Simulation summary

Q: What does r2SCAN+rVV10 shifted to the HSE06 gap give for C20H40CoN4O12 in P-1, #2?
A: The onset of direct absorption at 1 per μm is 3.69 eV, the computed onset above band gap is 0.02 eV, the onset of direct absorption at 10 per μm is 5.76 eV, the direct absorption at 589 nm is 0.00 per μm and the efficiency of an ideal solar cell 0.5 μm thick by direct absorption is 0.5 %.

Q: What does r2SCAN shifted to the HSE06 gap give for Nb2Mg2O7 in C2/m, #12?
A: The onset of direct absorption at 1 per μm is 5.25 eV, the computed onset above band gap is 0.27 eV, the onset of direct absorption at 10 per μm is 5.55 eV, the direct absorption at 589 nm is 0.00 per μm and the efficiency of an ideal solar cell 0.5 μm thick by direct absorption is 0.0 %.

Q: What does r2SCAN shifted to the HSE06 gap give for SrMgCr2O8 in P-3m1?
A: The onset of direct absorption at 1 per μm is 4.16 eV, the computed onset above band gap is 0.22 eV, the onset of direct absorption at 10 per μm is 4.20 eV, the direct absorption at 589 nm is 0.00 per μm and the efficiency of an ideal solar cell 0.5 μm thick by direct absorption is 0.0 %.

Q: What does r2SCAN shifted to the HSE06 gap give for BaVO6I in P1, #1?
A: The onset of direct absorption at 1 per μm is 4.20 eV, the computed onset above band gap is 0.17 eV, the onset of direct absorption at 10 per μm is 4.27 eV, the direct absorption at 589 nm is 0.00 per μm and the efficiency of an ideal solar cell 0.5 μm thick by direct absorption is 0.0 %.

Task: estimate the r2SCAN+rVV10 shifted to the HSE06 gap result for GaFrS2 in C2/c, #15.
Answer: onset of direct absorption at 1 per μm 4.36 eV, computed onset above band gap 0.21 eV, onset of direct absorption at 10 per μm 4.90 eV, direct absorption at 589 nm 0.00 per μm and efficiency of an ideal solar cell 0.5 μm thick by direct absorption 0.0 %

Task: estimate the r2SCAN shifted to the HSE06 gap result for K3Na(NO3)2 in P-3m1.
Answer: onset of direct absorption at 1 per μm 3.23 eV, computed onset above band gap 0.22 eV, onset of direct absorption at 10 per μm 3.23 eV, direct absorption at 589 nm 0.00 per μm and efficiency of an ideal solar cell 0.5 μm thick by direct absorption 1.2 %

Task: estimate the r2SCAN shifted to the HSE06 gap result for FrLiSnF6 in P312.
Answer: onset of direct absorption at 1 per μm 7.55 eV, computed onset above band gap 0.16 eV, onset of direct absorption at 10 per μm 8.24 eV, direct absorption at 589 nm 0.00 per μm and efficiency of an ideal solar cell 0.5 μm thick by direct absorption 0.0 %

Q: What does r2SCAN shifted to the HSE06 gap give for Ti4Gd2O11 in C2/c, #15?
A: The onset of direct absorption at 1 per μm is 4.89 eV, the computed onset above band gap is 0.01 eV, the onset of direct absorption at 10 per μm is 5.00 eV, the direct absorption at 589 nm is 0.00 per μm and the efficiency of an ideal solar cell 0.5 μm thick by direct absorption is 0.0 %.

Task: estimate the r2SCAN+rVV10 shifted to the HSE06 gap result for C8H4F4N2O in P-1, #2.
Answer: onset of direct absorption at 1 per μm 4.92 eV, computed onset above band gap 0.32 eV, onset of direct absorption at 10 per μm 4.97 eV, direct absorption at 589 nm 0.00 per μm and efficiency of an ideal solar cell 0.5 μm thick by direct absorption 0.0 %

Q: What does r2SCAN+rVV10 shifted to the HSE06 gap give for ThAgKS3 in Cmcm, #63?
A: The onset of direct absorption at 1 per μm is 3.60 eV, the computed onset above band gap is 0.25 eV, the onset of direct absorption at 10 per μm is 3.92 eV, the direct absorption at 589 nm is 0.00 per μm and the efficiency of an ideal solar cell 0.5 μm thick by direct absorption is 1.0 %.

Task: estimate the r2SCAN shifted to the HSE06 gap result for BaBe2P2O8 in P-3m1, #164.
Answer: onset of direct absorption at 1 per μm 8.17 eV, computed onset above band gap 1.31 eV, onset of direct absorption at 10 per μm 9.25 eV, direct absorption at 589 nm 0.00 per μm and efficiency of an ideal solar cell 0.5 μm thick by direct absorption 0.0 %

Task: estimate the r2SCAN+rVV10 shifted to the HSE06 gap result for PaSnBr6 in C2/m.
Answer: onset of direct absorption at 1 per μm 4.37 eV, computed onset above band gap 1.27 eV, onset of direct absorption at 10 per μm 5.15 eV, direct absorption at 589 nm 0.00 per μm and efficiency of an ideal solar cell 0.5 μm thick by direct absorption 0.4 %

Task: estimate the r2SCAN shifted to the HSE06 gap result for YHF10B2 in P21/m, #11.
Answer: onset of direct absorption at 1 per μm 10.37 eV, computed onset above band gap 0.11 eV, onset of direct absorption at 10 per μm 10.85 eV, direct absorption at 589 nm 0.00 per μm and efficiency of an ideal solar cell 0.5 μm thick by direct absorption 0.0 %

Task: estimate the r2SCAN shifted to the HSE06 gap result for Ta4CeO12 in I4/mmm, #139.
Answer: onset of direct absorption at 1 per μm 2.92 eV, computed onset above band gap 0.27 eV, onset of direct absorption at 10 per μm 3.10 eV, direct absorption at 589 nm 0.00 per μm and efficiency of an ideal solar cell 0.5 μm thick by direct absorption 5.2 %

Task: estimate the r2SCAN shifted to the HSE06 gap result for CaAl2O4 in P21.
Answer: onset of direct absorption at 1 per μm 6.58 eV, computed onset above band gap 0.57 eV, onset of direct absorption at 10 per μm 7.25 eV, direct absorption at 589 nm 0.00 per μm and efficiency of an ideal solar cell 0.5 μm thick by direct absorption 0.0 %

Task: estimate the r2SCAN shifted to the HSE06 gap result for Be2K2Si6O15 in Cmc21, #36.
Answer: onset of direct absorption at 1 per μm 7.43 eV, computed onset above band gap 0.78 eV, onset of direct absorption at 10 per μm 8.93 eV, direct absorption at 589 nm 0.00 per μm and efficiency of an ideal solar cell 0.5 μm thick by direct absorption 0.0 %